First-principles data

Within ωB97M-V//r2SCAN+rVV10, the etch step *HfF + HF(g) → *HfF-F + H (on 1 O), where F is shared with Hf (HF splitting its H-F bond; once the site has reacted with 1 HF) on amorphous HfO2 at zero adsorbate coverage (periodic surface cell, 1.19 nm² in area) (remark: not checked against measurements; one patch of a glass that a learned potential made) is found to have an E(TS) − E(adsorbed state) of 0.43 eV, an energy of the TS referenced to the separated reactants of -0.14 eV and a reverse barrier of 0.39 eV.
Within ωB97M-V//r2SCAN+rVV10 with a CCSD(T) cluster correction, the reaction N-SiH2Cl* + H → N-SiH2* + HCl (ligand's removal by a hydrogen atom; following N-H* + SiH2Cl2 → N-SiH2Cl* + HCl; the grafted Si is bonded to one NH of the surface) on β-Si3N4(0001) with mixed NH2 (6.0 per nm²) and NH (6.0 per nm²) termination (slab model with a 1.50 nm² lateral cell) (remark: not checked against measurements; a lower path may exist) is found to have a barrier height referenced to the adsorbed state of 0.94 eV, an apparent barrier referenced to separated reactants of 0.91 eV, an energy barrier of the reverse surface reaction, from adsorbed products of 0.60 eV and an energetic span of the reaction path, desorption included (largest rise from any state to a later one) of 0.94 eV.
Within rev-vdW-DF2 on r2SCAN+rVV10 geometries, the reaction Si-O + CH3OH → Si-OCH3 + H-O of one molecule with one Si-O bond in amorphous HfSiO4 (at one 1.62 Å bond picked for a low transition state, with the attacked Si bonded to 4 O, and the leaving O to 1 Si and 2 Hf at angles of 93° and 171° to the bond) (remark: barely checked against measurements; a learned potential made the glass; other bonds change too; probably about 0.2 eV too low, to judge by coupled cluster on molecules; the search is unsure in glasses with a metal; the highest of 2 saddles; includes the molecule's move from another atom, where it may react more easily; the attacked bond doesn't fully break; a higher saddle may lie on the way) is found to have a ΔE‡ relative to the molecule's lowest minimum beside the bond of 1.25 eV.
Within rev-vdW-DF2//r2SCAN+rVV10, the reaction CH3* + H* → CH4(g) (recombinative desorption) at an adatom and the nearest rest atom (Ge-CH3 and Ge-H) on otherwise clean Ge(111)-2×2 with adatoms (1.66 nm² cell) (remark: r2SCAN+rVV10 missed its lab check on barriers) is found to have an Ea of 1.99 eV and an energy barrier of the reverse surface reaction, from adsorbed products of 2.15 eV.
Within r2SCAN+rVV10, the reaction O-Al(NMe2)2* + NH3 → O-Al(NH2)(NMe2)* + HNMe2 (co-reactant's ligand exchange; following O-H* + Al(NMe2)3 → O-Al(NMe2)2* + HNMe2; the grafted Al is bonded to one O and one OH of the surface) on hydroxylated α-cristobalite SiO2(101) (single silanols, 4.9 OH/nm²) (simulation box cross-sectional area: 1.63 nm2) (remark: this method missed its lab check on barriers; a higher saddle may lie on the way; the saddle covers only a later part of the step) is found to have an E_act (adsorbed reactants → TS) of 0.02 eV and an E(TS) − E(separated reactants) of -0.90 eV.
Within rev-vdW-DF2//r2SCAN+rVV10, the reaction I* + H* → HI(g) (recombinative desorption) at the two atoms of one dimer (Ge-I and Sn-H) on otherwise H-passivated Ge(001)-2×1 surface (slab model with a 2.56 nm² lateral cell) (remark: r2SCAN+rVV10 missed its lab check on barriers) is found to have an Ea of 1.26 eV, an energy barrier of the reverse surface reaction, from adsorbed products of 0.03 eV and an energetic span of the reaction path, desorption included (largest rise from any state to a later one) of 1.65 eV.
Within RPBE//r2SCAN+rVV10, the etch step Cl2(g) → Cl (held as an anion, near the surface but with no covalent bond to it) + Cl (on the site's neighbour Si), with the surface's Si-Si parted, and Si-H formed (the first reaction of Cl2 near the Si-Si chain bond of (*Si)(*SiH)2SiH) on Si(110) with a single hydrogen atom chemisorbed on each first-layer silicon atom (simulation box with 1.25 nm² in-plane area) (remark: r2SCAN+rVV10 missed its lab check on barriers; a lower path may exist; another bond may react more easily; the path was followed in a higher electronic state) is found to have an E_act (adsorbed reactants → TS) of 0.77 eV, a ΔE‡ measured from the separated reactants of 0.81 eV, a reverse barrier of 0.41 eV and an overall activation energy (maximum energy increase from any state to any subsequent state) of 0.81 eV.
Within HSE06-D3(BJ)//r2SCAN+rVV10, the reaction OH* + H2S → SH* + H2O (surface group's replacement) on anatase TiO2(001) ALD starting surface with 4.7 terminal hydroxyls (OH) per nm² (slab model with a 1.28 nm² lateral cell) (remark: not checked against measurements) is found to have a barrier height referenced to the adsorbed state of 0.88 eV, an apparent barrier referenced to separated reactants of 0.37 eV, an energy barrier of the reverse surface reaction, from adsorbed products of 0.33 eV and an energetic span of the reaction path, desorption included (largest rise from any state to a later one) of 1.02 eV.
Within RPBE//r2SCAN+rVV10, the reaction O-SnMe3* + H2O → O-SnMe2(OH)* + CH4 (co-reactant's ligand exchange; following O-H* + SnMe4 → O-SnMe3* + CH4; the grafted Sn is bonded to one O of the surface) on hydroxylated bixbyite In2O3(111), with 3.4 bridging OH per nm² (1.78 nm² cell) (remark: r2SCAN+rVV10 missed its lab check on barriers; a higher saddle may lie on the way; the barrier may be largely the molecule's release from another site) is found to have a barrier height referenced to the adsorbed state of 1.99 eV, an apparent barrier referenced to separated reactants of 1.56 eV and an energy barrier of the reverse surface reaction, from adsorbed products of 2.13 eV.
Within PBE0-D3(BJ) on r2SCAN+rVV10 geometries, the reaction Te-O + HF → Te-F + H-O of one molecule with one Te-O bond in a-TeO2 (at the bond giving the lowest saddle point located) (remark: barely checked against measurements; a learned potential made the glass; probably about 0.2 eV too low, to judge by coupled cluster on molecules; the molecule may have easier ways to react) is found to have a ΔE‡ relative to the molecule's lowest minimum beside the bond of 0.61 eV.
Within r2SCAN+rVV10, the etch step (*Ge)(*Si)(*SiF)GeF + H(g) → (*Si)(*SiF)GeHF + *Ge• (H• breaking the Ge-Ge back bond) on F-terminated Si0.5Ge0.5(100)-(2×1) with one F per dimer atom (at a site with one Ge that starts bonded to F at 1.75, Si at 2.40, Si at 2.47 and Ge at 2.43 Å, whose 2.43 Å bond breaks, 1.22 nm² cell) (remark: this method missed its lab check on barriers; for an etchant aimed at that atom, though a free one may go elsewhere; no saddle was found; one random arrangement of the alloy; semilocal DFT tends to lower or remove radicals' barriers) is found to have an activation energy barrier with the start of the path taken as zero of 0.00 eV.
Within r2SCAN+rVV10, the reaction SiH3* → SiH2* + H* (further dissociation; following SiH4 → SiH3* + H*; the grafted Si is bonded to one Al of the surface) on uncovered Al(111) surface (slab model with a 1.10 nm² lateral cell) (remark: not checked against measurements) is found to have an Ea of 0.34 eV.
Within RPBE//r2SCAN+rVV10, the ligand transfer F* + Hacac → acac* + HF, which hands acac to a top Ga atom (originally bonded to 5 F) on amorphous GaF3 (periodic surface cell, 1.39 nm² in area) (remark: r2SCAN+rVV10 missed its lab check on barriers; a lower path may exist; one site of one small amorphous model) is found to have an activation energy from an intermediate of 0.74 eV, an energy of the TS referenced to the separated reactants of 0.41 eV and a reverse barrier height referenced to an intermediate of 0.29 eV.
The reaction O-H* + O-Ti(OH)3* → (O)2Ti(OH)2* + H2O (condensation; following O-H* + TiCl4 → O-TiCl3* + HCl and then O-TiCl3* + H2O → O-TiCl2(OH)* + HCl and then O-TiCl2(OH)* + H2O → O-TiCl(OH)2* + HCl and then O-TiCl(OH)2* + H2O → O-Ti(OH)3* + HCl; the grafted Ti is bonded to one O and two OH of the surface) on hydroxylated α-Al2O3(0001), with 15.3 bridging OH per nm² (simulation box cross-sectional area: 1.37 nm2) was studied in rev-vdW-DF2//r2SCAN+rVV10 (remark: not checked against measurements), where its Ea equals 0.54 eV, its reverse energy barrier from the product state before desorption equals 0.38 eV and its overall barrier for reaction and desorption, taken as the largest uphill energy difference from any earlier to any later state equals 0.92 eV.
The reaction SiH2Cl2 → SiH2Cl* + Cl* (dissociative adsorption) on bare Cu(100) (1.01 nm² cell) was studied in r2SCAN+rVV10 (remark: this method missed its lab check on barriers), where its barrier height referenced to the adsorbed state equals 0.21 eV, its apparent barrier referenced to separated reactants equals -0.81 eV, its reverse barrier equals 0.86 eV and its overall activation energy, largest rise from any state to a later one equals 0.21 eV.
Within RPBE//r2SCAN+rVV10, the etch step *GaCl + Cl2(g) → *GaCl-Cl + Cl (on 1 N), where Cl is shared with Ga (Cl2 splitting its Cl-Cl bond; once the site has reacted with 1 Cl2) on pristine GaN(10-10) surface (periodic surface cell, 0.99 nm² in area) (remark: not checked against measurements; a barrierless path may exist; a higher saddle may lie on the way; a lower path may exist; the saddle covers only a later part of the step) is found to have a transition-state energy relative to the initial state of the path of 0.56 eV and an energy of the TS referenced to the separated reactants of -1.33 eV.
The etch step *AuF + *F → AuF2(g) (the Au is an adatom, and takes F from the terrace) on Au(111) with 3.4 F per nm² on its terrace (1.16 nm² cell) was studied in RPBE//r2SCAN+rVV10 (remark: not checked against measurements), where its activation energy from an intermediate equals 0.24 eV and its transition-state energy relative to the adsorbed products equals 0.81 eV.
The reaction H2S(g) → SH* + H* (dissociative adsorption; SH goes to the Ga atom and H to the As atom) at two top atoms that face each other across a trough (bare Ga and bare As) on unpassivated clean GaAs(110) surface (slab model with a 1.35 nm² lateral cell) was studied in HSE06-D3(BJ)//r2SCAN+rVV10 (remark: r2SCAN+rVV10 missed its lab check on barriers), where its barrier height referenced to the adsorbed state equals 0.36 eV, its apparent barrier referenced to separated reactants equals -0.60 eV and its reverse barrier equals 0.17 eV.
The ligand transfer F* + HI → I* + HF, which hands I to the added Zr atom (originally bonded to 6 F) on β-ZrF4(100) with one ZrF4 adunit (periodic surface cell, 1.54 nm² in area) was studied in HSE06-D3(BJ)//r2SCAN+rVV10 (remark: r2SCAN+rVV10 missed its lab check on barriers), where its E(TS) − E(adsorbed state) equals 0.41 eV, its energy of the TS referenced to the separated reactants equals 0.02 eV, its transition-state energy relative to the adsorbed products equals 0.25 eV and its effective barrier including desorption, defined as the largest rise from any state to a later state equals 0.66 eV.
The reaction La-O + NH3 → La-NH2 + H-O of one molecule with one La-O bond in a-La2Si2O7 (at the bond giving the lowest saddle point located) was studied in r2SCAN+rVV10 (remark: barely checked against measurements; a learned potential made the glass; probably about 0.2 eV too low, to judge by coupled cluster on molecules; the search is unsure in glasses with a metal; the attacked bond doesn't fully break), where its ΔE‡ relative to the molecule's lowest minimum beside the bond equals 1.05 eV.
The reaction CH3* → CH2* + H* (decomposition of an adsorbed fragment; the group's H moves to a surface N atom that is three or more bonds from its site, and its C atom bonds to a surface In atom that is two bonds from its site) at two bonded surface atoms (In-CH3 and N-H) on otherwise uncovered (10-10) surface of InN (slab model with a 1.61 nm² lateral cell) was studied in HSE06-D3(BJ)//r2SCAN+rVV10 (remark: r2SCAN+rVV10 missed its lab check on barriers; its electronic state is in doubt; the path was followed in a higher electronic state), where its Ea equals 1.40 eV and its reverse barrier equals 1.17 eV.
The reaction AlMe3 → AlMe2* + Me* (dissociative adsorption) on uncovered Ti(0001) surface (slab model with a 1.19 nm² lateral cell) was studied in rev-vdW-DF2//r2SCAN+rVV10 (remark: r2SCAN+rVV10 missed its lab check on barriers; its electronic state is in doubt; r2SCAN+rVV10's magnetism here may be an artefact), where its barrier height referenced to the adsorbed state equals 0.08 eV and its apparent barrier referenced to separated reactants equals -2.45 eV.
The reaction Ni(CO)4 → Ni(CO)3* + CO* (dissociative adsorption) on bare Co(0001) (0.84 nm² cell) was studied in r2SCAN+rVV10 (remark: this method missed its lab check on barriers), where its barrier height referenced to the adsorbed state equals 0.00 eV, its apparent barrier referenced to separated reactants equals -2.97 eV and its reverse barrier equals 0.24 eV.
Within r2SCAN+rVV10, the reaction NMe2* → NMe* + CH3* (ligand's decomposition on a metal; following HNMe2 → NMe2* + H) on bare Pt(111) (1.07 nm² cell) (remark: not checked against measurements; its electronic state is in doubt) is found to have an E_act, measured from the start of the reaction coordinate of 1.79 eV and a reverse barrier of 1.94 eV.